First-principles data

β-Si3N4(10-10) with 4.5 NH2/nm² and 4.5 NH/nm², those unreacted N-H bonds that were held in place (8 per cell) around the step N-H* + Hf(NMe2)4 → N-Hf(NMe2)3* + HNMe2, 1.3 nm² cell
functional: finite-field PBEsol
remark: not checked against measurements; the product may have lower forms; each bond is taken as a local mode
combined infrared band strength of their stretches following the step, for polarisation normal to the surface: 21 km/mol

HfHCpCl2 adsorbed on Hf/N-terminated HfN(100)
functional: rev-vdW-DF2
smallest bond length between Hf of the adsorbate and N of the surface: 2.24 Å
shortest Hf_ads–Hf_surf distance: 3.08 Å
smallest bond length between Cl of the adsorbate and Hf of the surface: 2.56 Å
smallest bond length between H of the adsorbate and Hf of the surface: 1.99 Å
largest Hf-C bond length inside the adsorbate: 2.51 Å
d_max(C-C) within the adsorbate: 1.43 Å

aluminum nitride, Ca on the Al site paired with a N vacancy (Ca(Al)–V(N)), charge -2, atom: Al with 3 N at 1.92 to 1.98 Å, 1.9 Å from the defect
functional: PBEsol ΔSCF on r2SCAN geometries
remark: such values missed their lab check, which had only other elements
change in aluminum 2p binding energy from its perfect-crystal value: -1.55 eV

alpha-quartz SiO2 [P3221], S on O's site next to interstitial Na, charge 0, spin 1/2, about C1 symmetry, nucleus: O with 2 Si at 1.61 Å, 3.63 Å from the atom with the most spin
functional: r2SCAN on HSE06 geometries
oxygen-17 quadrupole coupling constant (QCC): -5.11 MHz
spin-up minus spin-down electron count in the atom's Voronoi cell: 0.024 electrons

3.12 cat.% Al + 3.12 cat.% Y co-doped tetragonal HfO2 (P42/nmc) with compensating O vacancies on 1.56% of O sites, stress-free, one quasi-random Hf30AlYO63 cell
functional: r2SCAN+rVV10
remark: not checked against measurements; the tetragonal cell is distorted, and is tetragonal only on average
tr(ε∞)/3: 4.63

OH-terminated amorphous InGaZnO4 (6.9 OH nm⁻²), band of the O-H stretch of hydrogen-bonded OH bonded to two Zn (one mode per cell) at the reacting site after the step O-SiH2(NEt2)* + H2O → O-SiH2(OH)* + HNEt2 (earlier: SiH2(NEt2)2 binds at O-H and loses NEt2 as HNEt2), 1.2 nm² cell
functional: GGA-PBEsol
remark: one small patch, and a learned potential made the glass; the product may have lower forms
d_avg of the bonds involved in the stretching mode: 0.987 Å

amorphous InGaZnO_x (In/Ga/Zn molar ratio 3/2/1), O atom (bonded to 2 In and 2 Ga; 3.59 Å from the defect) at an O vacancy (charge 0; the missing O was bonded to 1 In and 2 Ga; nearest metals In at 1.7 Å, Ga at 1.8 Å, Ga at 2.6 Å, Ga at 3.1 Å and In at 3.8 Å)
functional: LAK on r2SCAN geometries
remark: such values missed their lab check; a learned potential made the glass
¹⁷O NMR quadrupolar coupling parameter C_Q: 2.22 MHz

hydroxylated (-111) surface of monoclinic HfO2 with 2.3 terminal and 2.3 bridging OH groups per nm², Br atom (bonded to Si, and to Hf of the surface; one of 2 alike) of intact adsorbed SiBr4, coverage 0.76 per nm²
functional: PBEsol ΔSCF on r2SCAN+rVV10 geometries
remark: its lab check passed, but had no case like this; partly dissociated, with a bond stretched by over 18%; at best metastable, as a reacted form is lower
Br 3d5/2 BE (vs. E_vac of the adsorbate-free surface, one-point calibration to experiment): 74.12 eV

monoclinic zirconia, C on the O site paired with N on the O site (C(O)–N(O)), charge 0, spin 1/2, on the O site with 4 Zr at a mean 2.21 Å and the O site with 3 Zr at a mean 2.09 Å, about C1 symmetry, nucleus: N with 1 C at 1.41 Å and 3 Zr at 2.11 to 2.56 Å, part of the defect and with the most spin
functional: HSE06
remark: this charge is never the stable one
¹⁴N isotropic hyperfine coupling constant: 14.9 MHz
¹⁴N anisotropic hyperfine constant b (A∥ = a + 2b): 18.0 MHz
CQ(¹⁴N): -2.61 MHz
electric field gradient asymmetry parameter: 0.35
spin-up minus spin-down electron count in the atom's Voronoi cell: 0.361 electrons
spin-up minus spin-down s occupation in the atom's PAW sphere: 0.009 electrons

titanium [P63/mmc], Pb on Ti's site at the I2 stacking fault on (0001)
functional: r²SCAN
remark: this method probably overstates the magnetism
magnetic moment of Pb at the site nearest the fault plane: 0.00 μ_B

gas-phase ion-pair formation e⁻ + PtCl2(tmeda) → PtCl2⁻ + tmeda⁺ + e⁻, tmeda: tetramethylethylenediamine
functional: r2SCAN-D4//ωB97X-D3(BJ)
remark: not checked against measurements
thermodynamic energy threshold E_thr at 0 K: 6.46 eV

InAlP2 (P-4m2) with Zn on 12.5% of the Al sites (1.4×10²¹ cm⁻³), ordered alloy, periodic array of neutral dopants, at the undoped r2SCAN lattice, no spin-orbit coupling
functional: LAK on r2SCAN geometries
remark: not checked against measurements
Fermi level position below the valence band maximum: 0.238 eV
E_CBM − EF: 2.548 eV

transition state of the gas-phase protolysis B(CH3)3 + CH3C(O)OH → B(CH3)2(OC(CH3)(O)) + CH4, singlet path
functional: ωB97X-D3(BJ)
incipient H–C bond distance: 1.35 Å
Mayer bond order of the incipient H···C bond: 0.45

amorphous InGaZnO_x (In/Ga/Zn molar ratio 1/3/2), H atom (neighbours In at 1.79 Å (which has 4 O), Zn at 2.11 Å (4 O); nearest O at 2.52 and 2.66 Å) at an O vacancy with one H 2.5 Å away (charge -1; as H on metal; the missing O was bonded to 2 In, 1 Ga and 1 Zn; the metals nearest to the vacant site are In at 1.8 Å, In at 1.9 Å, Ga at 2.3 Å, Zn at 2.5 Å and Zn at 3.7 Å)
functional: HSE06 on r2SCAN geometries
remark: such values missed their lab check, which had only other elements; a learned potential made the glass; metals trap two of the electrons, and in HSE06 such forms are almost never as stable as charge +1
C_Q(²H): 0.048 MHz
quadrupolar asymmetry parameter ηQ: 0.29

fluorinated monoclinic ZrO2(-111), with 18.0 F per nm², reaction Zr(tfac)4* → Zr vacancy + Zr(tfac)4(g) (tfac = trifluoroacetylacetonate) at a top Zr atom (originally bonded to 6 F; already out on the surface, 6.4 Å from its lattice site), in a rebuilt form of the surface, 1.33 nm² cell
functional: RPBE//r2SCAN+rVV10
remark: not checked against measurements; a state may be metastable; crowded by its periodic images; includes a rearrangement of the surface; the surface has many rebuilt forms, and lower ones may exist; the surface is metastable, as it has a lower form
energy cost of releasing the etch product from the surface into the gas phase: -1.33 eV

BH3* + Cl* → BH2* + HCl* over Ir(111) at an Cl precoverage of 7.8 per nm², 1.03 nm² cell
functional: optB88-vdW//rev-vdW-DF2
remark: the same calculation in rev-vdW-DF2 missed its lab check on clean surfaces' barriers; the layer rearranges into a higher form than its reference, and a lower one may exist; the search may have missed a lower arrangement of the layer; it binds differently on the clean surface; the clean surface's value is doubtful; further bonds break past the saddle
transition-state destabilisation relative to the clean surface, both energies referenced to the gas (positive = less stable): 1.53 eV